## BeCdP4Sn2 (space group I-4)
the study of doping limits (r2SCAN+rVV10, against HSE06's band edges) results
E$_C$ − E$_F$ at the n-type doping limit: 0.21 eV
p-type doping limit above the VBM: 0.22 eV
minimum of the electron and hole doping limits: 0.21 eV

## Ag$_2$HgSeSiTe$_3$ (space group Cm)
the study of doping limits (r2SCAN+rVV10, against HSE06's band edges) results
E$_C$ − E$_F$ at the n-type doping limit: 0.39 eV
p-type doping limit above the VBM: 0.04 eV

## MgSc2Te4 (space group Fd-3m)
the study of doping limits (r2SCAN, against HSE06's band edges) results
E$_C$ − E$_F$ at the n-type doping limit: -0.33 eV
p-type doping limit above the VBM: -0.30 eV
minimum of the electron and hole doping limits: -0.33 eV

## IrO$_6$Y$_3$ (space group R-3)
the study of doping limits (r2SCAN, against HSE06's band edges) results
E$_C$ − E$_F$ at the n-type doping limit: 2.89 eV
p-type doping limit above the VBM: -1.16 eV

## AsBiO$_5$Pb (space group C2/m)
the study of doping limits (r2SCAN, against HSE06's band edges) results
E$_C$ − E$_F$ at the n-type doping limit: 1.30 eV
p-type doping limit above the VBM: 2.04 eV

## O$_5$PdSe$_2$ (space group C2/c)
the study of doping limits (r2SCAN+rVV10, against HSE06's band edges) results
E$_C$ − E$_F$ at the n-type doping limit: 0.37 eV
p-type doping limit above the VBM: -0.27 eV
minimum of the electron and hole doping limits: -0.27 eV

## SiB3 (space group Imma)
the study of doping limits (r2SCAN, against HSE06's band edges) results
E$_C$ − E$_F$ at the n-type doping limit: -0.41 eV
p-type doping limit above the VBM: -0.09 eV
minimum of the electron and hole doping limits: -0.41 eV

## LuO$_3$Pr perovskite
the study of doping limits (r2SCAN, against HSE06's band edges) results
E$_C$ − E$_F$ at the n-type doping limit: 0.928 eV

## dehydroxylated pyrophyllite (Al2Si4O11) (space group P-1)
the study of doping limits (r2SCAN+rVV10, against HSE06's band edges) results
E$_C$ − E$_F$ at the n-type doping limit: 1.60 eV
p-type doping limit above the VBM: 1.03 eV

## Au$_2$Ba$_4$O$_8$Sr (space group I4/mmm)
the study of doping limits (r2SCAN, against HSE06's band edges) results
E$_C$ − E$_F$ at the n-type doping limit: 1.535 eV
p-type doping limit above the VBM: 0.54 eV

## CsS$_2$Sc (space group P6$_3$/mmc)
the study of doping limits (r2SCAN, against HSE06's band edges) results
E$_C$ − E$_F$ at the n-type doping limit: 0.03 eV
p-type doping limit above the VBM: 0.09 eV

## AlCdSbTe (space group R3m)
the study of doping limits (r2SCAN+rVV10, against HSE06's band edges) results
E$_C$ − E$_F$ at the n-type doping limit: 0.40 eV
p-type doping limit above the VBM: 0.29 eV
minimum of the electron and hole doping limits: 0.29 eV

## AlAsO$_3$ (space group R-3)
the study of doping limits (r2SCAN+rVV10, against HSE06's band edges) results
E$_C$ − E$_F$ at the n-type doping limit: 1.45 eV
p-type doping limit above the VBM: 0.50 eV

## SrAg2GeSe4 (space group I222)
the study of doping limits (r2SCAN+rVV10, against HSE06's band edges) results
E$_C$ − E$_F$ at the n-type doping limit: 0.85 eV
p-type doping limit above the VBM: -1.11 eV

## Ag$_2$CdS$_3$SeSi (space group Cm)
the study of doping limits (r2SCAN, against HSE06's band edges) results
E$_C$ − E$_F$ at the n-type doping limit: 0.77 eV
p-type doping limit above the VBM: 0.26 eV

## Bi$_2$GeTe$_4$ (space group R-3m)
the study of doping limits (r2SCAN+rVV10, against HSE06's band edges) results
E$_C$ − E$_F$ at the n-type doping limit: 0.58 eV
p-type doping limit above the VBM: 0.39 eV

## Ag$_2$AsCuO$_4$ (space group P1)
the study of doping limits (r2SCAN, against HSE06's band edges) results
E$_C$ − E$_F$ at the n-type doping limit: 0.04 eV
p-type doping limit above the VBM: -0.28 eV
minimum of the electron and hole doping limits: -0.28 eV

## O$_{13}$Pb$_4$TeTi$_3$ (space group R3m)
the study of doping limits (r2SCAN, against HSE06's band edges) results
E$_C$ − E$_F$ at the n-type doping limit: 0.36 eV
p-type doping limit above the VBM: 1.85 eV

## AlNO$_2$Zn$_2$ (space group Cmc2$_1$)
the study of doping limits (r2SCAN, against HSE06's band edges) results
E$_C$ − E$_F$ at the n-type doping limit: 0.30 eV
p-type doping limit above the VBM: 1.92 eV

## MgB4 (space group Pnma)
the study of doping limits (r2SCAN, against HSE06's band edges) results
E$_C$ − E$_F$ at the n-type doping limit: 0.14 eV
p-type doping limit above the VBM: -1.90 eV
minimum of the electron and hole doping limits: -1.90 eV

## C$_2$CaO$_4$ (space group Pmna)
the study of doping limits (r2SCAN, against HSE06's band edges) results
E$_C$ − E$_F$ at the n-type doping limit: 0.29 eV

## ZnGaPS (space group R3m)
the study of doping limits (r2SCAN+rVV10, against HSE06's band edges) results
E$_C$ − E$_F$ at the n-type doping limit: 0.72 eV
larger of the doping-limit offsets E$_C$ − E$_{lim}$(n) and E$_{lim}$(p) − E$_V$: 0.72 eV

## zinc-blende CSi
the study of doping limits (r2SCAN, against HSE06's band edges) results
E$_C$ − E$_F$ at the n-type doping limit: -2.34 eV
p-type doping limit above the VBM: -0.60 eV

## Bi$_2$GeO$_5$ (space group Cmc2$_1$)
the study of doping limits (r2SCAN, against HSE06's band edges) results
E$_C$ − E$_F$ at the n-type doping limit: 0.67 eV

## AsBSi$_2$ (space group I-42d)
the study of doping limits (r2SCAN, against HSE06's band edges) results
E$_C$ − E$_F$ at the n-type doping limit: -0.44 eV
p-type doping limit above the VBM: -0.01 eV
larger of the doping-limit offsets E$_C$ − E$_{lim}$(n) and E$_{lim}$(p) − E$_V$: -0.01 eV

## PrTa3O9 (space group P21/m)
the study of doping limits (r2SCAN, against HSE06's band edges) results
E$_C$ − E$_F$ at the n-type doping limit: 0.06 eV
p-type doping limit above the VBM: 2.16 eV

## CuSbS (space group Pnma)
the study of doping limits (r2SCAN, against HSE06's band edges) results
E$_C$ − E$_F$ at the n-type doping limit: -0.05 eV
p-type doping limit above the VBM: -0.81 eV
minimum of the electron and hole doping limits: -0.81 eV

## Hf$_7$O$_{16}$Ti (space group P1)
the study of doping limits (r2SCAN, against HSE06's band edges) results
E$_C$ − E$_F$ at the n-type doping limit: 0.04 eV

## CdGaNO (space group Pca2$_1$)
the study of doping limits (r2SCAN, against HSE06's band edges) results
E$_C$ − E$_F$ at the n-type doping limit: -1.26 eV
p-type doping limit above the VBM: 1.79 eV

## Al$_2$BaTe$_4$ (space group P4/nbm)
the study of doping limits (r2SCAN+rVV10, against HSE06's band edges) results
E$_C$ − E$_F$ at the n-type doping limit: -0.13 eV
p-type doping limit above the VBM: 0.11 eV
larger of the doping-limit offsets E$_C$ − E$_{lim}$(n) and E$_{lim}$(p) − E$_V$: 0.11 eV

## BaAu2P4 (space group Fddd)
the study of doping limits (r2SCAN, against HSE06's band edges) results
E$_C$ − E$_F$ at the n-type doping limit: -0.44 eV

## Mg$_2$SeTe (space group R3m)
the study of doping limits (r2SCAN, against HSE06's band edges) results
E$_C$ − E$_F$ at the n-type doping limit: -0.65 eV
p-type doping limit above the VBM: 0.09 eV